Formula; Case; Theory; Remark; Mean F-Ge ICOHP (added F bonded to 2 Ge) [eV]; Mean F-Ge bond order ICOBI (added F bonded to 2 Ge)
originally bare rutile-type GeO2(110) slab with 2.8 O nm⁻² removed and 2 F added in place of each; 1.07 nm² surface cell; r2SCAN+rVV10; "from a provisional projection; sensitive to the slab's thickness"; -4.49; 0.37